Simulation summary

| Formula | Symmetry | Method | Result |
|---|---|---|---|
| Fe2MgSbO6 | P1 | r2SCAN+U | d_NN(Sb–O) 1.97 Å; d_NN(Fe–O) 1.98 Å; d_NN(Mg–O) 2.02 Å |
| C26H24Br2CuN4O8 | P-1 | r2SCAN+rVV10 | d_NN(C–Br) 1.90 Å; d_NN(N–Cu) 1.98 Å |